DFT results

Formula & Space group & System & Theory & Remark & Result \\
\hline
delafossite AgInO2 & R-3m & Re substituting for In, 1 in 7 & r2SCAN & doubtful: the moment doesn't fit the electron count, so bands are partly filled on this k-mesh & net spin magnetization integrated over the cell 3.056 μ_B; maximum atom-resolved spin moment 1.752 μ_B \\
trigonal Na2CdSTe & P3m1, trigonal & - & PET-OMat-S (machine-learned potential) & - & E_f -0.85 eV atom⁻¹ \\
trigonal FrRb2Br3 (10-10) surface & P-3m1, trigonal & slab thickness = 12.8 Å & HSE06 & - & electron affinity (EA) 1.69 eV \\
tetragonal Y2NiAl4Si2 & I4/mmm, tetragonal & neutral Ni-on-Si antisite, supercell size: 36 atoms & PBEsol & doubtful: it relaxed to a cell whose proportions differ from the given one's by over 8% & average DOS within approximately ±0.4 eV of the Fermi level 0.358 states/eV per atom \\
hexagonal Sc2Zn3Al & P6_3/mmc, hexagonal & neutral Zn vacancy, supercell size: 36 atoms & HSE06 & - & average DOS within approximately ±0.4 eV of the Fermi level 0.571 states/eV per atom \\
tetragonal Y2Sb & I4/mmm, tetragonal & substitutional Bi on the Sb site, 1 in every 10 substituted & r2SCAN+D3(BJ)-ATM+SOC & - & average DOS within approximately ±0.4 eV of the Fermi level 1.004 states/eV per atom \\
tetragonal Ag5Cu4 & I4/mmm, tetragonal & - & mBEEF & - & average DOS within approximately ±0.4 eV of the Fermi level 0.293 states/eV per atom \\
HfGa2-type TiAl2 (001) surface & - & slab thickness = 12.1 Å & PBEsol & - & work function 4.33 eV \\
cubic HfRu3C & Pm-3m, cubic & substitutional Ta on the Hf site, 1 in every 8 substituted & r2SCAN+SOC & - & ΔE_sub 1.13 eV \\
tetragonal WPt12Cu3 & P4/mmm, tetragonal & - & EAM (force field) & - & single-crystal elastic constant C44 84.94 GPa; Poisson's ratio (Voigt–Reuss–Hill average) 0.380 \\
monoclinic KAs2 (110) surface & C2/m, monoclinic & slab thickness = 13.7 Å & PBEsol & - & VBM depth below vacuum 3.94 eV \\
TiCrAl6 & P4/mmm & neutral Al vacancy (next to 8 Al and 4 Ti), 32-atom cell & PBEsol & - & average outward breathing displacement of the defect's nearest neighbours -0.017 Å; maximum atomic displacement in the host lattice 0.036 Å \\
L12 VPd3 & - & - & PBEsol+DMFT & - & maximum PM-phase persistent d-shell moment 1.628 μ_B; instantaneous d-shell moment (maximum over sites) 2.386 μ_B \\
cubic Sc2MnS4 & Fd-3m, cubic & neutral S vacancy, supercell size: 28 atoms & PBEsol+DMFT & not the ground state & maximum PM-phase persistent d-shell moment 4.769 μ_B; instantaneous d-shell moment (maximum over sites) 4.794 μ_B \\
tetragonal ordered Sr0.8Ca0.2O (110) surface & I4/m, tetragonal & slab thickness = 16.9 Å & r2SCAN+D4 & - & VBM depth below vacuum 3.51 eV \\
orthorhombic Cd2OSe (110) surface & Cmc2_1, orthorhombic & slab thickness = 10.8 Å & r2SCAN+D3(BJ)-ATM & doubtful: it includes the strain energy of another functional's geometry & surface energy γ 0.63 J/m2 \\
rhombohedral CaTlTeI & R3m, rhombohedral & two-dimensional crystal, number of layers: 1 & rVV10 & doubtful & electron affinity (EA) 3.82 eV \\
tetragonal Ba8AgAs5 & I-4, tetragonal & - & r2SCAN+D3(BJ) & doubtful: it includes the strain energy of another functional's geometry & E_f -1.24 eV atom⁻¹ \\
monoclinic In2Ga2STe5 (010) surface & Cm, monoclinic & slab thickness = 4.2 Å & optPBE-vdW & - & electron affinity (EA) 4.49 eV \\
orthorhombic Fe7CoB4 & Amm2, orthorhombic & - & AM05 & - & average DOS within approximately ±0.4 eV of the Fermi level 0.852 states/eV per atom; spin polarisation in the vicinity of the Fermi level -19.52 %; maximum atom-resolved spin moment 2.062 μ_B \\
δ′-NbN & - & substitutional As on the Nb site, 1 in every 24 substituted & PBEsol & - & ΔE_sub 5.03 eV \\
orthorhombic Au2CuAgIn4Te8 & Amm2, orthorhombic & - & r2SCAN & - & E_f -0.33 eV atom⁻¹ \\
monoclinic Fe11Si & C2/m, monoclinic & substitutional Os on the Fe site (site 1 of 5), 1 in every 33 substituted & r2SCAN+rVV10 & - & average DOS within approximately ±0.4 eV of the Fermi level 0.609 states/eV per atom; spin polarisation in the vicinity of the Fermi level -33.71 %; net spin magnetization integrated over the cell 82.75 μ_B; maximum atom-resolved spin moment 2.808 μ_B \\
tetragonal Co2NiAg (110) surface & P4mm, tetragonal & slab thickness = 3.7 Å & PBEsol & - & work function 4.78 eV \\